A neutral In vacancy in Ca3AuIn3Ge2 [P31m] (27-atom cell, from the pure elements) was studied in SCAN+rVV10 (remark: doubtful: it includes the strain energy of another functional's geometry), where its defect formation energy equals 1.39 eV.
Within MACE-MPA-0 (machine-learned potential), a neutral Co-on-Fe antisite defect in TiFe2Co5 [I4/mmm, tetragonal] (32-atom cell, from the pure elements) (remark: doubtful) is found to have a defect formation energy of 0.36 eV.
Within r²SCAN, a neutral Al-site vacancy in Sr5Ga2Al3Sn [P-6m2, hexagonal] (33-atom cell, from the pure elements) is found to have a defect formation energy of 1.64 eV.
Within LDA, a neutral native Au interstitial in Sr2Au3Zn4Al [P-4m2, tetragonal] (30-atom cell, from the pure elements) (remark: doubtful: it includes the strain energy of another functional's geometry) is found to have a defect formation energy of 0.02 eV.
A neutral Se-site vacancy (site 4 of 5) in ordered Sn0.6Ge0.4Se2 [P-1, triclinic] (30-atom cell, from the pure elements) was studied in rVV10, where its defect formation energy equals 0.62 eV.
Within r²SCAN, a neutral Al-on-P antisite in Ga2Al3PAs4 [R3m] (70-atom cell, from the pure elements) is found to have a defect formation energy of 3.26 eV.
Within LDA, a neutral native Ga interstitial in ordered Ga0.375Al0.625P0.125As0.875 [Pm, monoclinic] (32-atom cell, from the pure elements) (remark: doubtful: it includes the strain energy of another functional's geometry) is found to have a defect formation energy of 2.49 eV.
Within PBEsol, a neutral Mo-on-W antisite in TaW2Mo5 [I4/mmm] (32-atom cell, from the pure elements) is found to have a defect formation energy of 0.04 eV.
A neutral Pb-site vacancy (site 6 of 6) in Pb6S2Se3Te [P3m1, trigonal] (36-atom cell, from the pure elements) was studied in PBEsol, where its defect formation energy equals 2.16 eV.
A neutral Yb-on-Pd antisite (site 1 of 3) in Yb3Pd4 [R-3] (28-atom cell, Pd-rich) was studied in r²SCAN (remark: doubtful: it includes the strain energy of another functional's geometry), where its defect formation energy equals 3.57 eV.
A neutral Ir vacancy (4-fold site) in Ca2RhIr3Sn4 [P-4m2] (30-atom cell, from the pure elements) was studied in MACE-MPA-0 (machine-learned potential), where its defect formation energy equals 0.45 eV.
Within PET-OMat-S (machine-learned potential), a neutral Hf-site vacancy (site 2 of 2) in CaScHf2N4 [Imma, orthorhombic] (32-atom cell, from the pure elements) is found to have a defect formation energy of 6.92 eV.